Calculated properties

Q: What does r²SCAN give for WRhIr₄ (space group Cmmm)?
A: The intraband plasma frequency is 5.80 eV, the rms Fermi velocity ⟨v_F²⟩^(1/2) is 5.64 ×10⁵ m/s, the electrical resistivity times electron MFP is 8.93 ×10⁻¹⁶ Ω m², the lowest plasma frequency ωp is 4.54 eV, the maximum plasma frequency is 6.97 eV and the resistivity–mean free path product along the best axis is 6.35 ×10⁻¹⁶ Ω m².